Simulation summary

According to GFN1-xTB (tight binding), substitutional B on the C site (BC) (site 4 of 6) in NbSi$_5$C$_6$ in P3m1 (1 of 24 replaced) has an average DOS within approximately ±0.4 eV of the Fermi level of 0.348 states/eV per atom.

According to DFT (PBEsol), GeSiCSn in Pm has an average DOS within approximately ±0.4 eV of the Fermi level of 0.095 states/eV per atom.

At the DFT (PBEsol) level, a neutral Zn-on-Mn antisite in MnZn in Pm-3m (32-atom cell) shows an average DOS within approximately ±0.4 eV of the Fermi level of 0.603 states/eV per atom, a spin polarization near the Fermi level of -33.03 %, a total spin magnetic moment of the cell of 41.98 μ_B and a largest local spin magnetic moment μ$_{spin}$ of 3.015 μ_B.

At the DFT (PBEsol) level, a neutral Al monovacancy (VAl) (site 4 of 4) in Al$_7$Cu in C2/m (32 atoms per supercell) shows an average DOS within approximately ±0.4 eV of the Fermi level of 0.381 states/eV per atom.

According to PBE+D3(BJ), a neutral Se monovacancy (VSe) in WTaS$_3$Se in P3m1 (24 atoms per supercell) (remark: doubtful) has an average DOS within approximately ±0.4 eV of the Fermi level of 0.404 states/eV per atom.

According to DFT (PBE), TaSi$_4$C$_5$ in Cm has an average DOS within approximately ±0.4 eV of the Fermi level of 0.249 states/eV per atom.

According to DFT (PBEsol), CuAu$_2$ in P-3m1 (remark: doubtful) has an average DOS within approximately ±0.4 eV of the Fermi level of 0.312 states/eV per atom.

According to RPBE, cubic barium ruthenate has an average DOS within approximately ±0.4 eV of the Fermi level of 0.549 states/eV per atom, a spin polarization near the Fermi level of -3.76 % and a largest local spin magnetic moment μ$_{spin}$ of 1.218 μ_B.

At the DFT (LDA) level, Fe2HfO4 in Fd-3m shows an average DOS within approximately ±0.4 eV of the Fermi level of 0.581 states/eV per atom, a spin polarization near the Fermi level of -99.77 % and a largest local spin magnetic moment μ$_{spin}$ of 3.542 μ_B.

According to DFT (r2SCAN), O substituting for N (site 2 of 3) in TaNb3PN3 in Pm (1 in 12) has an average DOS within approximately ±0.4 eV of the Fermi level of 0.136 states/eV per atom.

At the DFT (PBEsol) level, a neutral Ti monovacancy (VTi) (site 1 of 4) in ordered Hf$_{0.375}$Zr$_{0.125}$Ti$_{0.5}$Si in Pm (32 atoms per supercell) shows an average DOS within approximately ±0.4 eV of the Fermi level of 0.439 states/eV per atom.

At the DFT (PBEsol) level, substitutional Sn on the Al site (SnAl) in Al$_2$Zr$_5$C$_3$ in R-3m (16.7% Sn doping) shows an average DOS within approximately ±0.4 eV of the Fermi level of 0.323 states/eV per atom.

At the WC level, a sheet of NbS2 shows an average DOS within approximately ±0.4 eV of the Fermi level of 0.689 states/eV per atom.

At the rSCAN level, Si$_4$GeC$_3$ in P-43m (remark: doubtful) shows an average DOS within approximately ±0.4 eV of the Fermi level of 0.091 states/eV per atom.

According to DFT (PBEsol), a neutral N interstitial (N$_{\mathrm{i}}$) in HfTi$_2$CN$_2$ in P-3m1 (24 atoms per supercell) has an average DOS within approximately ±0.4 eV of the Fermi level of 0.261 states/eV per atom.

At the PBE+D3(BJ) level, substitutional As on the Se site (AsSe) (site 2 of 3) in WTaSSe$_3$ in P3m1 (1 of 12 replaced) shows an average DOS within approximately ±0.4 eV of the Fermi level of 0.413 states/eV per atom.

According to DFT (r2SCAN), iron (Fe) in Fm-3m (remark: doubtful) has an average DOS within approximately ±0.4 eV of the Fermi level of 1.562 states/eV per atom.

At the DFT (r2SCAN) level, NiPt$_5$V$_2$Si$_8$ in Pm shows an average DOS within approximately ±0.4 eV of the Fermi level of 0.318 states/eV per atom, a spin polarization near the Fermi level of -13.66 % and a largest local spin magnetic moment μ$_{spin}$ of 1.518 μ_B.

At the GFN1-xTB (tight binding) level, a neutral S-on-Nb antisite in NbMoS4 in P-6m2 (under +3% of biaxial strain in the (0001) plane, 24-atom cell) (remark: doubtful: it relaxed to a cell whose proportions differ from the given one's by over 8%) shows an average DOS within approximately ±0.4 eV of the Fermi level of 0.359 states/eV per atom.

At the DFT (LDA) level, substitutional Ag on the Ni site (AgNi) in NiRu$_2$ in P-3m1 (25% Ag doping) shows an average DOS within approximately ±0.4 eV of the Fermi level of 1.196 states/eV per atom.

According to revPBE, ordered Hf$_{0.5}$Zr$_{0.5}$C in R-3m (remark: doubtful) has an average DOS within approximately ±0.4 eV of the Fermi level of 0.141 states/eV per atom.

At the SCAN level, In substituting for Ge (next to 4 Ge) in Ge3C in P3m1 (1 in 27) shows an average DOS within approximately ±0.4 eV of the Fermi level of 0.208 states/eV per atom.

According to DFT (PBE), a neutral Nb vacancy in C15 NbCo2 in Fd-3m (24-atom cell) has an average DOS within approximately ±0.4 eV of the Fermi level of 1.502 states/eV per atom, a spin polarization near the Fermi level of -8.39 % and a largest local spin magnetic moment μ$_{spin}$ of 0.405 μ_B.

At the r2SCAN+rVV10 level, a neutral Mo-on-S antisite (next to 3 Mo) in TiMoS4 in P-6m2 (24-atom cell) shows an average DOS within approximately ±0.4 eV of the Fermi level of 0.443 states/eV per atom.